First-principles data

Q: What does DFT-r2SCAN give for the (111) surface of Y3AlN (Pm-3m) (ending in Y3Al over N)?
A: The work function is 3.61 eV.

Task: estimate the DFT-r2SCAN result for the (111) surface of V3Sn (Pm-3n) (ending in half a plane of V over Sn).
Answer: work function 4.08 eV

Task: estimate the DFT-r2SCAN result for SiSrZn(0001) (P63/mmc) (terminated by half a plane of Sr over ZnSi).
Answer: work function 1.73 eV

Task: estimate the DFT-r2SCAN result for Al3AuLa(112) (I4mm) (terminated by Au over LaAl2).
Answer: work function 3.87 eV

Q: What does DFT-r2SCAN give for In2OSc4(101) (I4/mmm) (terminated by Sc over In)?
A: The work function is 3.65 eV.

Task: estimate the r2SCAN+rVV10 result for BiLa2Pd2(100) (P4/mbm) (terminated by half a plane of Bi over Pd).
Answer: work function 4.11 eV

Task: estimate the DFT-r2SCAN result for the (021) surface of SrMg9Ga3 (C2/m) (ending in half a plane of Mg over Mg and MgGa3).
Answer: work function 3.67 eV

Q: What does DFT-r2SCAN give for Au2Ti(101) (I4/mmm) (terminated by half a plane of Ti over Au)?
A: The work function is 3.38 eV.